## hexagonal Zr3C2N(10-10) slab (space group P6322, hexagonal), thickness t = 4.9 Å
LDA results
work function: 3.48 eV

## trigonal AuAg2(0001) slab (space group P-3m1, trigonal), thickness t = 21.7 Å
r2SCAN results
density of states within about 0.2 eV of the Fermi energy: 0.283 states/eV per atom

## monoclinic PdTaNbSe6 (space group Cm, monoclinic), 2D form, layer number N = 1
PBE results
work function: 5.15 eV

## orthorhombic Ta2O5(010) slab (space group Pmmn, orthorhombic), thickness t = 19.7 Å
PW91 results
remark: doubtful: it includes the strain energy of another functional's geometry
surface energy per unit area: 0.71 J/m^2

## pyrite-type OsS2 (space group Pa-3), (001) surface, 11.3 Å film
LDA results
valence band maximum below the vacuum level: 5.21 eV

## tetragonal AuNiSn(001) slab (space group I4/mmm, tetragonal), thickness t = 18.8 Å
PBEsol results
density of states within about 0.2 eV of the Fermi energy: 0.690 states/eV per atom

## rhombohedral TiTaSi2 (space group R-3m, rhombohedral)
r2SCAN results
cell length a: 3.599 Å
unit cell dimension c: 17.82 Å

## orthorhombic TiO2(010) slab (space group Pnma, orthorhombic), thickness t = 7.5 Å
PBEsol results
remark: doubtful: it includes the strain energy of another functional's geometry
surface energy per unit area: 0.44 J/m^2
expt.: TiO2 (rutile, P42/mnm): mean surface energy = 2.2 J/m² (anhydrous surface)

## monoclinic TiSiO4 (space group P2, monoclinic), Sb replacing Ti (site 2 of 2), 1 out of 6
PBE results
M_tot per cell: 1 μB
largest single-site spin moment (m_max): 0.152 μB

## zinc-blende AlAs(110) slab, thickness t = 14.1 Å
r2SCAN results
valence band maximum below the vacuum level: 5.63 eV
expt.: AlAs (F-43m): ionisation energy = 6 eV

## monoclinic FeCo2Ni2(100) slab (space group C2/m, monoclinic), thickness t = 7.1 Å
PBEsol results
work function: 4.73 eV

## cubic Cu (space group Fm-3m, cubic)
PBE results
density of states within about 0.4 eV of the Fermi energy: 0.294 states/eV per atom

## W3S5Te (space group Cm), sheet, 1 layer
LDA results
remark: doubtful
valence band maximum below the vacuum level: 5.02 eV

## InAlAsSb (space group P3m1), Ge substituting for In, 1 in 9
PBEsol results
remark: doubtful
substitution energy E_sub: 0.91 eV

## monoclinic TeSe (space group P2, monoclinic), neutral Se vacancy defect (next to 1 Se and 1 Te), 24-atom supercell, Se-rich conditions
LDA results
remark: doubtful
ΔEf: 1.03 eV

## arsenopyrite (FeAsS), (010) surface, thickness t = 14.0 Å
r2SCAN+rVV10 results
remark: doubtful: it includes the strain energy of another functional's geometry
surface energy per unit area: 1.59 J/m^2

## orthorhombic HfSiSe (space group Pmmn, orthorhombic), neutral Se vacancy defect, in-plane strain: -1% biaxial, plane: (100), cell size: 24 atoms, μi = μi(pure element)
PBEsol results
ΔEf: 3.29 eV

## rhombohedral SnSi3CGe3 (space group R3m, rhombohedral), neutral Ge vacancy defect (site 1 of 3), 32 atoms/cell
PBE results
average outward relaxation of the first-neighbor shell around the defect: -0.216 Å
maximum displacement of a host atom from its unrelaxed position: 0.217 Å

## cubic Li3TlTe3 (space group Pm-3m, cubic)
PET-MAD-S 1.6 (machine-learned potential) results
bulk modulus K: 27 GPa

## cubic WFe2Al(110) slab (space group Fm-3m, cubic), thickness t = 8.3 Å
PBE results
remark: not the ground state
mean nearest-neighbour distance: 2.459 Å
z_max − z_min of the slab's atomic positions: 6.548 Å
minimum nearest-neighbour distance: 2.423 Å

## monoclinic GeSi2N4(010) slab (space group P21/m, monoclinic), thickness t = 4.4 Å
HSE06@PBE results
valence band maximum below the vacuum level: 6.77 eV

## Al5SbPAs3 (space group Cm)
PET-MAD-S 1.6 (machine-learned potential) results
bulk modulus K: 65 GPa

## TaNbW2S8 (space group P1), Sc substituting for W (site 2 of 2), 1 in 4
LDA results
density of states within about 0.4 eV of the Fermi energy: 0.465 states/eV per atom

## rhombohedral NiPt(10-10) slab (space group R-3m, rhombohedral), thickness t = 5.5 Å
PBE results
surface energy per unit area: 1.89 J/m^2